Simulation summary

transition-state theory on optB88-vdW//r2SCAN+rVV10 gives the reaction O-H* + RuCpEt(CO)2 → O-RuEt(CO)2* + CpH (RuCpEt(CO)2 = dicarbonyl(cyclopentadienyl)(ethyl)ruthenium) at a full inhibitor layer of acetic acid (bound by AcOH + OH* → C2H3O2* + H2O; 0.7 per nm²) on methylated a-SiO2 (SiOCH model) with 2.8 Si-CH3 and 1.4 OH per nm² (surface cell area 1.45 nm², p = 10 Pa) (remark: not checked against measurements; one patch of a glass that a learned potential made; the slab may have a lower form; with estimated vibrations) a log10 of the net rate per site in s⁻¹, ignoring competing reactions (150 °C) of -16.1, a log10 of the net rate per site in s⁻¹, ignoring competing reactions (250 °C) of -12.3 and a log10 of the net rate per site in s⁻¹, ignoring competing reactions (350 °C) of -9.8.
transition-state theory on rev-vdW-DF2//r2SCAN+rVV10 predicts that the reaction Ru(tmm)(CO)3 → Ru(tmm)(CO)2* + CO* (Ru(tmm)(CO)3 = tricarbonyl(trimethylenemethane)ruthenium) at a full inhibitor layer of pyridine (bound by pyridine → C5H4N* + ½ H2; 4.7 per nm²), less one molecule per cell, on bare W(110) (1.48 nm² cell, gas at 10 Pa) (remark: not checked against measurements; from a constrained structure, not a true saddle; the final products' energy is unknown; with estimated vibrations) has a log10 of the net rate per site in s⁻¹, ignoring competing reactions (150 °C) of -18.1, a log10 of the net rate per site in s⁻¹, ignoring competing reactions (250 °C) of -15.3 and a log10 of the net rate per site in s⁻¹, ignoring competing reactions (350 °C) of -13.3.
transition-state theory on r2SCAN+rVV10 gives the reaction Hf(NEtMe)4 → C12H31HfN4* + H* (by C-H scission; Hf(NEtMe)4 = tetrakis(ethylmethylamido)hafnium) at a full inhibitor layer of ethanol (bound by EtOH → C2H5O* + ½ H2; 5.7 per nm²), less one molecule per cell, on bare ruthenium(0001) (surface cell area 1.57 nm², p = 10 Pa) (remark: not checked against measurements; assumes that the H is carried off; with estimated vibrations) a log10 of the net rate per site in s⁻¹, ignoring competing reactions (150 °C) of -7.1, a log10 of the net rate per site in s⁻¹, ignoring competing reactions (250 °C) of -7.1 and a log10 of the net rate per site in s⁻¹, ignoring competing reactions (350 °C) of -7.0.
transition-state theory on optB88-vdW//r2SCAN+rVV10 predicts that the reaction [C5H14NSi]* + HfCl4 → Cl* + [C5H14NSi]HfCl3* at a full inhibitor layer of (dimethylamino)trimethylsilane (bound by SiMe3(NMe2) → SiC5H14N* + ½ H2; 2.0 per nm²) on bare molybdenum(110) (surface cell area 1.54 nm², p = 10 Pa) (remark: not checked against measurements; the product can fall back, so it assumes a further step that takes 1 s; with estimated vibrations) has a log10 of the net rate per site in s⁻¹, ignoring competing reactions (150 °C) of -14.2, a log10 of the net rate per site in s⁻¹, ignoring competing reactions (250 °C) of -14.1 and a log10 of the net rate per site in s⁻¹, ignoring competing reactions (350 °C) of -13.9.
transition-state theory on HSE06-D3(BJ)//r2SCAN+rVV10 gives the reaction [C4H10O3Si]H* + Ru(EtCp)2 → [C4H10O3Si]Ru(EtCp)* + EtCpH (Ru(EtCp)2 = bis(ethylcyclopentadienyl)ruthenium) at a full inhibitor layer of butyltrihydroxysilane (bound by Si(nBu)(OH)3 + NH2* → SiC4H11O3* + NH3; 3.4 per nm²), less one molecule per cell, on amorphous Si3N4 film surface with NH2 and NH site densities of 4.3 and 4.3 nm⁻², respectively (surface cell area 1.16 nm², p = 10 Pa) (remark: not checked against measurements; its edge-sharing tetrahedra may be unusually reactive; one patch of a glass that a learned potential made; the product can fall back, so it assumes a further step that takes 1 s; the reference layer relaxed to a lower form; the slab has a lower form; with estimated vibrations) a log10 of the net rate per site in s⁻¹, ignoring competing reactions (150 °C) of -20.0, a log10 of the net rate per site in s⁻¹, ignoring competing reactions (250 °C) of -15.6 and a log10 of the net rate per site in s⁻¹, ignoring competing reactions (350 °C) of -12.5.
transition-state theory on ωB97M-V//r2SCAN+rVV10 gives the reaction MoCl5 → MoCl4* + Cl* at a full inhibitor layer of bis(dimethylamino)dimethylsilane (bound by SiMe2(NMe2)2 + H* → SiC4H12N* + C2H7N; 2.3 per nm²), less one molecule per cell, on hydroxylated monoclinic ZrO2(-111), with 4.5 bridging OH per nm² (1.33 nm² cell, gas at 10 Pa) (remark: not checked against measurements; from a constrained structure, not a true saddle; in the adsorbed product the ligand only bridges to the surface; other bonds change too; the product can fall back, so it assumes a further step that takes 1 s; with estimated vibrations) a log10 of the net rate per site in s⁻¹, ignoring competing reactions (250 °C) of -1.6, a log10 of the net rate per site in s⁻¹, ignoring competing reactions (400 °C) of -1.3 and a log10 of the net rate per site in s⁻¹, ignoring competing reactions (550 °C) of -1.0.
transition-state theory on optB88-vdW//r2SCAN+rVV10 gives the reaction Si-H* + Ru(chd)(CO)3 → Si-Ru(CO)3(chd·H)* (Ru(chd)(CO)3 = tricarbonyl(1,3-cyclohexadiene)ruthenium) on H-passivated Si(100)-2×1 with each dimer atom bonded to one H (surface cell area 1.18 nm², p = 10 Pa) (remark: r2SCAN+rVV10 missed its lab check on sticking probabilities; the product can fall back, so it assumes a further step that takes 1 s; the saddle may be that of another motion; with estimated vibrations) a log10 of the net rate per site in s⁻¹, ignoring competing reactions (150 °C) of -9.9, a log10 of the net rate per site in s⁻¹, ignoring competing reactions (250 °C) of -10.6, a log10 of the net rate per site in s⁻¹, ignoring competing reactions (350 °C) of -11.0 and a log10 of the net rate per site in s⁻¹, ignoring competing reactions (450 °C) of -11.3.
transition-state theory on HSE06-D3(BJ)//r2SCAN+rVV10 predicts that the reaction [C6H13S]* + MoCl5 → Cl* + [C6H13S]MoCl4 at a full inhibitor layer of hexanethiol (bound by HexSH + OH* → C6H13S* + H2O; 4.5 per nm²) on amorphous Al2O3 with 7.2×10¹⁴ OH/cm² (surface cell area 1.11 nm², p = 10 Pa) (remark: not checked against measurements; from a constrained structure, not a true saddle; its electronic state is in doubt; one patch of a glass that a learned potential made; the separated products may be too high; the slab has a lower form; the top may be a constrained point on the way into the layer; with estimated vibrations) has a log10 of the net rate per site in s⁻¹, ignoring competing reactions (250 °C) of -5.3, a log10 of the net rate per site in s⁻¹, ignoring competing reactions (400 °C) of -4.6 and a log10 of the net rate per site in s⁻¹, ignoring competing reactions (550 °C) of -4.2.